| compound | symmetry | theory | result |
|---|---|---|---|
| CsRbCu2ZrSe4 | P2 | r2SCAN+rVV10 | principal EFG component V_zz at the Cs site -4.13 ×10²¹ V/m²; Cs quadrupolar asymmetry parameter η_Q 0.01; absolute value of eQV_zz/h at the cesium nucleus 0.343 MHz; highest nuclear quadrupole resonance frequency of cesium 0.073 MHz; principal EFG component V_zz at the Rb site -2.11 ×10²¹ V/m²; Rb quadrupolar asymmetry parameter η_Q 0.07 |
| LaPdCuIn | R3m | r²SCAN | principal EFG component V_zz at the In site 15.0 ×10²¹ V/m²; In quadrupolar asymmetry parameter η_Q 0.00; absolute value of eQV_zz/h at the indium nucleus 280 MHz; highest nuclear quadrupole resonance frequency of indium 46.7 MHz |
| RbLiMnCl4 | P21/m | r2SCAN+U+rVV10 | principal EFG component V_zz at the Rb site -2.47 ×10²¹ V/m²; Rb quadrupolar asymmetry parameter η_Q 0.41; absolute value of eQV_zz/h at the rubidium nucleus 7.98 MHz; highest nuclear quadrupole resonance frequency of rubidium 4.10 MHz; principal EFG component V_zz at the Li site 0.043 ×10²¹ V/m²; Li quadrupolar asymmetry parameter η_Q 0.72 |
| Sr3Cu2Si2 | C2/m | r²SCAN | principal EFG component V_zz at the Cu site 8.61 ×10²¹ V/m²; Cu quadrupolar asymmetry parameter η_Q 0.46; absolute value of eQV_zz/h at the copper nucleus 45.8 MHz; highest nuclear quadrupole resonance frequency of copper 23.7 MHz; principal EFG component V_zz at the Si site 2.29 ×10²¹ V/m²; Si quadrupolar asymmetry parameter η_Q 0.21 |
| Rb2TlInSe4 | I-4 | r2SCAN+rVV10 | principal EFG component V_zz at the Se site -23.9 ×10²¹ V/m²; Se quadrupolar asymmetry parameter η_Q 0.98 |
| CaAu3InAl | C2/c | r²SCAN | principal EFG component V_zz at the Ca site 1.61 ×10²¹ V/m²; Ca quadrupolar asymmetry parameter η_Q 0.33; absolute value of eQV_zz/h at the calcium nucleus 1.59 MHz; highest nuclear quadrupole resonance frequency of calcium 0.337 MHz; principal EFG component V_zz at the In site 22.2 ×10²¹ V/m²; In quadrupolar asymmetry parameter η_Q 0.12 |
| Ba5Rh2Zn5 | C2/m | r²SCAN | principal EFG component V_zz at the Rh site 4.28 ×10²¹ V/m²; Rh quadrupolar asymmetry parameter η_Q 0.00 |
| TiAu4 | I4/m | r²SCAN | principal EFG component V_zz at the Ti site -0.81 ×10²¹ V/m²; Ti quadrupolar asymmetry parameter η_Q 0.00; absolute value of eQV_zz/h at the titanium nucleus 4.83 MHz; highest nuclear quadrupole resonance frequency of titanium 1.04 MHz |
| TlBiCdTe3 | P21/m | r2SCAN+rVV10 | principal EFG component V_zz at the Cd site 2.30 ×10²¹ V/m²; Cd quadrupolar asymmetry parameter η_Q 0.88 |
| AcSbO4 | P21/c | r²SCAN | principal EFG component V_zz at the Ac site 21.7 ×10²¹ V/m²; Ac quadrupolar asymmetry parameter η_Q 0.96; principal EFG component V_zz at the Sb site 4.15 ×10²¹ V/m²; Sb quadrupolar asymmetry parameter η_Q 0.92; absolute value of eQV_zz/h at the antimony nucleus 54.5 MHz; highest nuclear quadrupole resonance frequency of antimony 14.6 MHz |
| arsenic triselenide (As2Se3) | P-31c | r2SCAN+rVV10 | principal EFG component V_zz at the Se site -14.7 ×10²¹ V/m²; Se quadrupolar asymmetry parameter η_Q 0.93 |
| NiIr3Ge4 | Pm | r²SCAN | principal EFG component V_zz at the Ni site 3.12 ×10²¹ V/m²; Ni quadrupolar asymmetry parameter η_Q 0.67; absolute value of eQV_zz/h at the nickel nucleus 12.2 MHz; highest nuclear quadrupole resonance frequency of nickel 6.55 MHz |
| SrCa2N | R-3m | r2SCAN+rVV10 | principal EFG component V_zz at the Sr site -9.15 ×10²¹ V/m²; Sr quadrupolar asymmetry parameter η_Q 0.00; absolute value of eQV_zz/h at the strontium nucleus 67.5 MHz; highest nuclear quadrupole resonance frequency of strontium 11.2 MHz; principal EFG component V_zz at the Ca site 1.11 ×10²¹ V/m²; Ca quadrupolar asymmetry parameter η_Q 0.00 |
| KAgCoCl5 | C2/c | r2SCAN+U+rVV10 | principal EFG component V_zz at the Co site -2.66 ×10²¹ V/m²; Co quadrupolar asymmetry parameter η_Q 0.30; absolute value of eQV_zz/h at the cobalt nucleus 27.0 MHz; highest nuclear quadrupole resonance frequency of cobalt 5.73 MHz |
| Sr2PdCu4Sb3 | P-4m2 | r²SCAN | principal EFG component V_zz at the Sr site 0.99 ×10²¹ V/m²; Sr quadrupolar asymmetry parameter η_Q 0.13; absolute value of eQV_zz/h at the strontium nucleus 7.32 MHz; highest nuclear quadrupole resonance frequency of strontium 1.22 MHz; principal EFG component V_zz at the Pd site 7.35 ×10²¹ V/m²; Pd quadrupolar asymmetry parameter η_Q 0.00 |
| SrGa4 | I4/mmm | r²SCAN | principal EFG component V_zz at the Sr site 1.85 ×10²¹ V/m²; Sr quadrupolar asymmetry parameter η_Q 0.00; absolute value of eQV_zz/h at the strontium nucleus 13.6 MHz; highest nuclear quadrupole resonance frequency of strontium 2.27 MHz |